junction between ZnS₀.₁₂₅Se₀.₃₇₅Te₀.₅ and InP on a (110) InP substrate by HSE06 + SOC (remark: this method failed a lab check: barrier for electrons) → electron barrier from the first layer into the second -0.538 eV
junction between β-Al₁.₂₅In₀.₂₅Ga₀.₅O₃ and β-(Al₀.₁₂₅Ga₀.₈₇₅)₂O₃ on a (010) β-Ga₂O₃ substrate by a dielectric-dependent hybrid + SOC → electron barrier from the first layer into the second -0.502 eV, theoretical first layer's gap 5.919 eV, theoretical second layer's gap 5.240 eV
junction between GaPSb (Sb content 93.75%) and GaAsSb (Sb content 87.5%) on a (001) GaAs₀.₁₂₅Sb₀.₈₇₅ substrate by HSE06 + SOC → electron barrier from the first layer into the second -0.092 eV, hole barrier from the first layer into the second 0.035 eV, theoretical first layer's gap 0.627 eV, theoretical second layer's gap 0.570 eV
In0.0625Al0.4375Ga0.5N/GaN on GaN(0001) by HSE06 + SOC → electron barrier from the first layer into the second -0.318 eV, theoretical first layer's gap 3.827 eV, theoretical second layer's gap 3.223 eV
junction between CdSSe (Se content 87.5%) and Cd₀.₀₆₂₅Mg₀.₉₃₇₅Se₀.₇₅Te₀.₂₅ on a (001) CdS₀.₁₂₅Se₀.₈₇₅ substrate by HSE06 + SOC → electron barrier from the first layer into the second 1.203 eV, hole barrier from the first layer into the second 0.155 eV, theoretical first layer's gap 1.446 eV, theoretical second layer's gap 2.804 eV
junction between GaAsSb (Sb content 75%) and Al₀.₄₃₇₅Ga₀.₅₆₂₅As₀.₄₃₇₅Sb₀.₅₆₂₅ on a (001) GaAs₀.₂₅Sb₀.₇₅ substrate by HSE06 + SOC → electron barrier from the first layer into the second 0.294 eV, hole barrier from the first layer into the second 0.266 eV, theoretical first layer's gap 0.570 eV, theoretical second layer's gap 1.130 eV
junction between Al₀.₀₆₂₅Ga₀.₉₃₇₅As₀.₆₂₅P₀.₃₇₅ and In₀.₁₈₇₅Al₀.₄₃₇₅Ga₀.₃₇₅As₀.₈₁₂₅P₀.₁₈₇₅ on a (001) GaAs substrate by HSE06 + SOC → electron barrier from the first layer into the second 0.047 eV, hole barrier from the first layer into the second 0.134 eV, theoretical first layer's gap 1.669 eV, theoretical second layer's gap 1.850 eV
junction between La₀.₅Bi₀.₅InO₃ and SrZrO₃ on a (001) SrZrO₃ substrate by a dielectric-dependent hybrid + SOC (remark: this method failed a lab check: barrier for electrons) → electron barrier from the first layer into the second 0.942 eV
junction between β-AlGaO₃ and β-(Al₀.₂₅Ga₀.₇₅)₂O₃ on a (2̄01) β-Al₀.₂₅Ga₁.₇₅O₃ substrate by a dielectric-dependent hybrid + SOC → electron barrier from the first layer into the second -0.497 eV, theoretical first layer's gap 6.143 eV, theoretical second layer's gap 5.489 eV
junction between GaAsSb (Sb content 62.5%) and In₀.₄₃₇₅Al₀.₀₆₂₅Ga₀.₅As on a (001) In₀.₅₆₂₅Ga₀.₄₃₇₅As substrate by HSE06 + SOC → electron barrier from the first layer into the second -0.411 eV, hole barrier from the first layer into the second 0.501 eV, theoretical first layer's gap 0.639 eV, theoretical second layer's gap 0.729 eV
junction between Ge and Si₀.₃₇₅Ge₀.₅₃₁₂₅Sn₀.₀₉₃₇₅ on a (110) Ge substrate by HSE06 + SOC → electron barrier from the first layer into the second -0.056 eV, hole barrier from the first layer into the second 0.137 eV, theoretical first layer's gap 0.716 eV, theoretical second layer's gap 0.797 eV
junction between Si and Si₀.₆₂₅Ge₀.₃₄₃₇₅Sn₀.₀₃₁₂₅ on a (001) Si substrate by HSE06 + SOC → electron barrier from the first layer into the second 0.101 eV, hole barrier from the first layer into the second -0.471 eV, theoretical first layer's gap 1.123 eV, theoretical second layer's gap 0.753 eV
junction between InP and Hg₀.₁₈₇₅Zn₀.₄₃₇₅Mg₀.₃₇₅S₀.₀₆₂₅Se₀.₅Te₀.₄₃₇₅ on a (110) InP substrate by HSE06 + SOC (remark: this method failed a lab check: barrier for electrons) → electron barrier from the first layer into the second 0.350 eV
junction between GaAsSb (Sb content 25%) and InGaAs (In content 81.25%) on a (001) InP substrate by HSE06 + SOC → electron barrier from the first layer into the second -0.385 eV, hole barrier from the first layer into the second 0.206 eV, theoretical first layer's gap 0.600 eV, theoretical second layer's gap 0.421 eV
AlAs0.6875Sb0.3125/GaP0.5Sb0.5 on InP(001) by HSE06 + SOC → electron barrier from the first layer into the second -0.040 eV, hole barrier from the first layer into the second -0.416 eV, theoretical first layer's gap 1.523 eV, theoretical second layer's gap 1.067 eV
junction between β-Al0.5In0.25Ga1.25O3 and β-(Al0.25Ga0.75)2O3 on a (2̄01) β-(Al0.25Ga0.75)2O3 substrate by a dielectric-dependent hybrid + SOC → electron barrier from the first layer into the second 0.079 eV, theoretical first layer's gap 5.242 eV, theoretical second layer's gap 5.554 eV